Compound & System & Functional & Remark & Result \\
\hline
c-Si & Sb_Si-N_i pair, charge 0, Cs symmetry, local vibrational mode: the highest of 3 & RPBE at r2SCAN's lattice & - & harmonic frequency calculated in the 64-atom host supercell with one k-point 983 cm^-1 \\
Si-terminated NiSi2(111) slab with one Ge atom substituted for Si in its uppermost atomic plane & - & rev-vdW-DF2 & - & z(Ge) − z(top atoms of clean surface) 0.25 Å; off-site displacement of Ge 0.25 Å; Ge–Ni nearest-neighbour distance 2.45 Å; Ge–Si nearest-neighbour distance 2.77 Å; Bader effective charge of Ge 0.23 e; largest shift in a host atom's position 0.03 Å \\
Ru(0001) with 1.0 Cl per nm² on its terrace & etch step *RuO + *Cl → RuOCl(g) (the Ru is an adatom, and takes Cl from the terrace), 1.01 nm² cell & RPBE//r2SCAN+rVV10 & not checked against measurements & reaction energy with the adsorbed products as the final state -0.08 eV \\
amorphous In-Ga-Zn-O (In:Ga:Zn = 3:1:2) & In atom (neighbours O at 2.13, 2.18, 2.19 and 2.41 Å; H at 1.77 Å; nearest metal Zn at 3.23 Å; 1.77 Å from the defect) at an O vacancy holding one H (charge -1; as H on metal; the missing O was bonded to 2 In and 1 Ga; nearest metals In at 2.0 Å, In at 2.3 Å, Ga at 2.4 Å, Ga at 3.0 Å and Zn at 3.5 Å) & HSE06 ΔSCF on r2SCAN geometries & not checked against measurements; a learned potential made the glass; metals trap two of the electrons, and in HSE06 such forms are almost never as stable as charge +1; without the cell's charged background, about 0.2 eV higher per unit of positive charge & In 3d BE shift vs. mean In BE of the defect-free film 0.20 eV \\